First-principles data

With rev-vdW-DF2, we obtain for RuOF on the (0001) surface of ruthenium precovered with 13.8 zinc atoms per nm² (cell cross-section 1.02 nm^2) (remark: this method missed its lab check on clean surfaces) an adsorption energy (negative if bound) of -5.69 eV and a change in adsorption energy from the clean surface (positive if weaker) of -0.72 eV. Calculations on the reaction O-H* + HfI4 → O-HfI3* + HI (first ligand exchange) on hydroxyl-terminated α-Al$_2$O$_3$(0001), 15.3 bridging OH per nm² (periodic surface cell, 1.37 nm²) with RPBE//r2SCAN+rVV10 (remark: not checked against measurements; a more strongly bound state lies off this path) yield an adsorption energy before reaction (negative if bound) of -0.12 eV. Calculations on the dissociation of an isolated ZrHCl molecule into ZrH and Cl⁻ upon capture of a free electron with CCSD(T)//ωB97X-D3(BJ) (remark: not checked against measurements; a ground state's spin is unsure) yield a thermochemical threshold energy at 0 K of 1.78 eV. With r2SCAN+rVV10, we obtain for WCl6 adsorbed on α-cristobalite SiO2(101) with 4.9 single silanols per nm² (coverage 0.61 per nm², intact) (remark: this method missed its lab check) an adsorption energy (negative if bound) of -0.51 eV. With r²SCAN, we obtain for an O atom (bonded to 2 In, 1 Ga and 1 Zn; 2.03 Å from the defect) at an O vacancy holding two H (charge +2; as one H on metal and a hydroxyl; the missing O was bonded to 2 Ga and 1 Zn; nearest metals Ga at 2.0 Å, Zn at 2.1 Å, Ga at 2.5 Å, Ga at 3.1 Å and In at 3.4 Å) in amorphous InGaZnO4 (remark: not checked against measurements; a learned potential made the glass; without the cell's charged background, about 0.2 eV higher per unit of positive charge; with the core hole its sign may differ) an initial-state O 1s binding-energy shift (relative to its element's mean in the defect-free film) of 0.32 eV and an initial-state O 1s binding-energy shift (relative to the same atom without the defect) of 0.30 eV. Calculations on a substitutional Sr impurity at the Mg site in magnesia (MgO) (neutral charge state) with HSE06 yield an on-site force constant of Sr (in any direction) of 20.3 eV/Å². With optB88-vdW//rev-vdW-DF2, we obtain for the reaction cyclo[CH2CH2CH2CHCH]* → cyclo[CH2CH2CHCHCH]* + H* on Rh(111) (remark: the same calculation in rev-vdW-DF2 missed its lab check) an activation barrier from the adsorbed reactant of 0.55 eV and an energy of the transition state relative to the gas-phase reactant of -0.90 eV. With ωB97M-V//ωB97X-D3(BJ), we obtain for the reaction MoS⁻(g) → Mo(g) + S⁻(g) (remark: not checked against measurements) a dissociation energy at 0 K of 3.07 eV. Calculations on a two-monolayer pseudomorphic Pd film on Mo(110) with r2SCAN+rVV10 (remark: the added element's arrangement is assumed) yield a d-band centre of top-layer Pd relative to the Fermi level of -1.67 eV. With ωB97M-V/C-PCM//B3LYP-D4 with no outer waters, we obtain for aqueous complex formation ([Hg(H$_2$O)$_6$]^2+ + C$_3$H$_3$N$_2$^- = [Hg(C$_3$H$_4$N$_2$)(OH)(H$_2$O)]^+ + 4 H$_2$O) (ligand, in any protonation state: imidazole) (remark: the same calculation in ωB97M-V/SMD missed its lab check) a log10 of the binding constant at 25 °C of 32.2. With LAK on r2SCAN geometries, we obtain for an In atom (with a share of the trapped electrons; neighbours O at 2.14, 2.20, 2.31, 2.52 and 2.54 Å; nearest metal In at 3.04 Å; 2.67 Å from the defect) at interstitial H (charge -1; as a hydroxyl; nearest metals In at 2.4 Å, Ga at 2.5 Å, In at 2.5 Å, In at 2.7 Å and Ga at 3.0 Å) in a-InGaO (In:Ga = 1:1) (remark: such values missed their lab check, which had only other elements; a learned potential made the glass; metals trap two of the electrons, and in HSE06 such forms are almost never as stable as charge +1; includes a lasting rearrangement of the glass; the sign means little, as η is near 1) a quadrupole coupling C_Q of ¹¹⁵In of -303 MHz and a field-gradient asymmetry η of 0.94. With ωB97M-V/SMD//B3LYP-D4 with no outer waters, we obtain for the reaction [Ge(HO$_2$)(OH)$_4$]⁻ + H$_2$O$_2$ ⇌ [Ge(HO$_2$)$_2$(OH)$_3$]⁻ + H$_2$O in aqueous solution (ligand, in any protonation state: peroxide) (remark: not checked against measurements, and ωB97M-V/SMD's mean absolute error on binding constants is 8.1 log units) a log10 of the equilibrium constant at 25 °C of 0.1 and a standard Gibbs energy of reaction at 25 °C of -0.4 kJ/mol. Calculations on a substitutional Hf impurity at the Al site in aluminium nitride (AlN) (defects of charge +1 at 1×10²⁰ cm⁻³, no scattering by free electrons or holes, mean over crystal directions) with r2SCAN + T-matrix and Boltzmann transport (remark: this method missed its lab check on dopants that give free carriers; the defect's scattering is probably a little low) yield a lattice thermal conductivity at 300 K (with only the defect's force-constant change) of 230 W/(m K). With r2SCAN+rVV10//rev-vdW-DF2, we obtain for CH$_3$C(O)CHC(O)O* dissociation into CH$_3$C(CH)O* and CO$_2$* on Cu(111) (remark: not checked against measurements) a reaction energy (each species adsorbed separately) of 0.41 eV. With B2GP-PLYP-D3(BJ)//ωB97X-D3(BJ), we obtain for the electron-induced dipolar dissociation of gaseous SiH$_2$FI into F⁻ and SiH$_2$I⁺ (remark: not checked against measurements) a thermochemical threshold energy at 0 K of 10.57 eV. With r2SCAN+rVV10//rev-vdW-DF2, we obtain for atomic H adsorbed on Ni/Si-terminated NiSi(111) precovered with 1.9 (Cp) per nm² (1.54 nm² cell) (remark: the same calculation in rev-vdW-DF2 missed its lab check on clean surfaces; the clean surface's cell may differ in width) a change in adsorption energy from the clean surface (positive if weaker) of 0.04 eV. Calculations on monoclinic (P21/c) Hf0.5Zr0.5O2 with Ga on 6.25% of the cation sites and compensating vacancies on 1.56% of the O sites (clamped to the polar phase's (001) plane at 0% biaxial strain, in its own lowest orientation, one quasi-random Hf15Zr15Ga2O63 cell) with PBEsol (remark: not checked against measurements) yield a mean static permittivity (at fixed strain) of 19.4, a static permittivity normal to the film (at fixed strain, with its long axis along the film's normal and its twofold axis in the film's plane) of 16.5, a mean optical permittivity of 5.09, a lowest principal static permittivity (at fixed strain) of 16.2, a middle principal static permittivity (at fixed strain) of 20.7 and a highest principal static permittivity (at fixed strain) of 21.3. With r2SCAN ΔSCF on r2SCAN+rVV10 geometries, we obtain for a surface Si atom (bonded to Si and 2 Ge, and to O of the adsorbate; level with the adsorbate-free surface's top heavy atom) beside reacted tBuCOOH (turned into C5H11O2 (with H from the slab, on Si)) on Si0.5Ge0.5(100)-(2×1), with one H on each dimer atom (coverage 0.82 per nm²) (remark: one random arrangement of the alloy; other products may be lower) a core-level Si 2p3/2 binding energy (from the vacuum level of the adsorbate-free surface, calibrated to one measured line) of 104.80 eV, a core-level Si 2p3/2 binding-energy shift (relative to the substrate's own line) of 0.85 eV, an initial-state part of the Si 2p3/2 shift (relative to the substrate's own line) of 0.52 eV and a final-state (screening) part of the Si 2p3/2 shift (relative to the substrate's own line) of 0.33 eV. Calculations on Ti-doped antipolar orthorhombic Pbca Hf$_{0.5}$Zr$_{0.5}$O$_2$ with 6.25% of the cation sites occupied by Ti (epitaxially strained to the (111) plane of the polar phase at -2% biaxial strain, in its own lowest-energy orientation, single Hf$_{15}$Zr$_{15}$Ti$_2$O$_{64}$ SQS) with r2SCAN+rVV10 yield an effective coordination number of Ti of 6.4, a mean bond length of Ti of 2.030 Å, an effective coordination number of Hf of 6.8, a mean bond length of Hf of 2.121 Å, an effective coordination number of Zr of 6.8 and a mean bond length of Zr of 2.132 Å. With rev-vdW-DF2, we obtain for TiBr$_4$(ads) + AlI$_2$(ads) → AlBrI$_2$(ads) + TiBr$_3$(ads) on Al-terminated γ-TiAl(110) (remark: this method missed its lab check; further bonds break past the saddle) an activation barrier from the separately adsorbed reactants of 0.28 eV. Calculations on the H-elimination step cyclo[CH$_2$CH$_2$CH$_2$CHCH]* → cyclo[CH$_2$CH$_2$CHCHCH]* + H* on an W(110) slab with r2SCAN+rVV10//rev-vdW-DF2 (remark: not checked against measurements) yield a reaction energy (each species adsorbed separately) of -0.40 eV. Calculations on O at the coincidence interface of Ru(0001) with two sheets of graphene (one solute per 0.82 nm² of interface, 13:16 surface-cell match, rotation angle 13.9°, graphene under -1% and -1% in-plane strain) with r2SCAN+rVV10 (remark: not checked against measurements; an idealized interface, with no sites tried inside the graphene) yield a free-surface segregation energy from an interstitial site in bulk Ru (negative if bound) (solute on the Ru fracture surface) of -4.37 eV. Calculations on an isolated pair of neutral K and Zn atoms (lowest electronic state found, the interaction energy over the bare nuclei's repulsion) with scalar-relativistic r2SCAN (remark: not checked against measurements) yield a screening function (3 Å apart) of 2.21e-05 and a screening function (3.25 Å apart) of -2.82e-05. Calculations on the close-packed B-type step (triangular microfacet) on the (111) surface of nickel disilicide (NiSi$_2$) (fluorite structure, unreconstructed, terrace ending in a whole Si-Ni-Si layer, one layer high, from the vicinal (221) surface with terraces 11.0 Å wide, second lowest-energy edge termination in PBEsol at midway chemical potentials, whose least coordinated atom is Ni with 4 neighbours, with 1 fewer Si atom per period than the crystal and its terraces would have) with RPBE on rescaled PBEsol geometries (remark: rough, as it depends on the slab's thickness; such dipoles came out smaller than the few measured ones) yield a step dipole moment per period (positive if it lowers the work function) of -0.057 D.